Simulation summary

transition-state theory on r2SCAN+rVV10 gives H2 adsorbed on AlN(0001), with NH2 on three in four of the top Al atoms and NH3 on the rest, carrying the product of N-H* + Mo(NMe2)4 → N-Mo(NMe2)3* + HNMe2 (1.00 nm² supercell) (remark: not checked against measurements; the polar slab has an unscreened field; the precursor's own reaction is doubtful; the reference surface relaxed to a lower form) a log10 of the prefactor of molecular desorption in s⁻¹ at 250 °C of 12.4, a log10 of the molecular desorption rate constant in s⁻¹ at 150 °C of 12.4, a log10 of the molecular desorption rate constant in s⁻¹ at 250 °C of 12.5, a log10 of the molecular desorption rate constant in s⁻¹ at 350 °C of 12.4 and a log10 of the molecular desorption rate constant in s⁻¹ at 450 °C of 12.4.
transition-state theory on r2SCAN+rVV10 predicts that MoO2Cl2 adsorbed on a full inhibitor layer of butanethiol (bound by BuSH → C4H9S* + ½ H2; 5.9 per nm²) on bare Mo(110) surface (1.54 nm² supercell) (remark: not checked against measurements; it binds more strongly between the inhibitors; the adsorbed precursor has a lower state, perhaps behind a barrier; the adsorbed precursor is ionized, so this holds only at about one per cell; with estimated vibrations) has a log10 of the prefactor of molecular desorption in s⁻¹ at 400 °C of 16.4.
transition-state theory on r2SCAN+rVV10 gives HfCl4 adsorbed on a full inhibitor layer of pyridine (bound by pyridine → C5H4N* + ½ H2; 4.7 per nm²), less one molecule per cell, on bare Cu(111) surface (1.48 nm² supercell) (remark: not checked against measurements; it binds more strongly between the inhibitors; rates may be too high at low temperature; with estimated vibrations) a log10 of the prefactor of molecular desorption in s⁻¹ at 250 °C of 16.8, a log10 of the molecular desorption rate constant in s⁻¹ at 250 °C of 10.4 and a log10 of the molecular desorption rate constant in s⁻¹ at 350 °C of 11.5.